First-principles data

InGaZnO4 (R3m) with Pb on 6.25% of the In sites (7.7×10²⁰ cm⁻³), crystal with Ga and Zn in separate layers, periodic array of neutral dopants, at the undoped r2SCAN lattice, no spin-orbit coupling by TASK on r2SCAN geometries (remark: not checked against measurements; the conduction band edge is ill-defined) -> shift on doping of the lowest level into which the conduction band edge splits (minority spin) -0.711 eV, spectral weight of the lowest level into which the conduction band edge splits (minority spin) 45 %, shift on doping of the second-lowest level into which the conduction band edge splits (minority spin) 0.448 eV, spectral weight of the second-lowest level into which the conduction band edge splits (minority spin) 54 %
In-doped cubic ZnS (F-43m) with 6.25% of the Zn sites substituted (1.6×10²¹ cm⁻³), periodic dopants in the neutral charge state, lattice vectors of the r2SCAN-relaxed undoped host, spin-orbit effects omitted by r²SCAN (remark: not checked against measurements; its carriers are neither clearly free nor bound; the conduction band edge is ill-defined) -> shift on doping of the lowest level into which the conduction band edge splits (majority spin) -0.535 eV, spectral weight of the lowest level into which the conduction band edge splits (majority spin) 69 %, shift on doping of the second-lowest level into which the conduction band edge splits (majority spin) 0.615 eV, spectral weight of the second-lowest level into which the conduction band edge splits (majority spin) 30 %
3C-SiC (space group F-43m) with 1.56% of the Si atoms replaced by O (7.6×10²⁰ cm⁻³), periodic doping, neutral dopants in a C2v configuration, cell held at the pristine r2SCAN size and shape, no spin-orbit interaction by r²SCAN (remark: not checked against measurements) -> shift on doping of the lowest level into which the conduction band edge splits (majority spin) 0.073 eV, spectral weight of the lowest level into which the conduction band edge splits (majority spin) 65 %, shift on doping of the second-lowest level into which the conduction band edge splits (majority spin) 0.154 eV, spectral weight of the second-lowest level into which the conduction band edge splits (majority spin) 30 %
orthorhombic MgZnO2 (Pmc2₁) doped with Sb at 3.12% of the Zn sites, i.e. 6.6×10²⁰ Sb per cm³, chemically ordered alloy, supercell of neutral dopants, lattice constants from undoped r2SCAN, m dopant site, SOC not included by TASK on r2SCAN geometries (remark: not checked against measurements; another form is close in energy, and other methods may prefer it) -> shift on doping of the lowest level into which the conduction band edge splits -2.491 eV, spectral weight of the lowest level into which the conduction band edge splits 11 %, shift on doping of the second-lowest level into which the conduction band edge splits 0.134 eV, spectral weight of the second-lowest level into which the conduction band edge splits 87 %